DFT results

We ran r2SCAN+D3(BJ) on Ba2TlO3Br [P4/nmm] (remark: without LO-TO splitting) and found that its maximum zone-center phonon frequency (no LO-TO splitting) is 552 cm^-1.